DFT results

crystal & case & theory & remark & result \\
\hline
clean surface of Al2O3 in the amorphous phase & surface Al atom (bonded to 5 O; 2.4 Å below the adsorbate-free surface's top heavy atom) beside reacted AlMe2Cl (split into C2H6Al (on Al and O) and Cl (on Al)), areal coverage of 0.90 per square nanometer & HSE06 ΔSCF on r2SCAN+rVV10 geometries & its lab check passed, but had no case like this; one small patch, and a learned potential made the glass; its calibration, in a metal, may not carry over; other products may be lower & EB(Al 2p3/2) (adsorbate-free surface E_vac = 0, calibrated to one experimental line) 80.00 eV \\
bare RuAl(110) & surface Al atom (bonded to 6 Ru and 2 Al, and to Si of the adsorbate; 0.2 Å above the adsorbate-free surface's top heavy atom) beside reacted SiH3(NiPr2) (split into C6H15NSi (on Al and Ru) and 2 × H (on Ru)), coverage 1.00 per nm² & r2SCAN ΔSCF on r2SCAN+rVV10 geometries & its lab check passed, but had no case like this; its calibration, in a metal, may not carry over; other products may be lower & Al 2p3/2 core-level binding energy (CLBE, Fermi-level reference, aligned to one measured peak) 72.29 eV \\
bare AlN(10-10) & surface Al atom (bonded to 3 N, and to F of the adsorbate; 0.2 Å above the adsorbate-free surface's top heavy atom) beside reacted NF3 (split into N (on N) and 3 × F (on Al)), coverage 1.08 per nm² & r2SCAN ΔSCF on r2SCAN+rVV10 geometries & its lab check passed, but had no case like this; its calibration, in a metal, may not carry over; other products may be lower & EB(Al 2p3/2) (adsorbate-free surface E_vac = 0, calibrated to one experimental line) 77.31 eV \\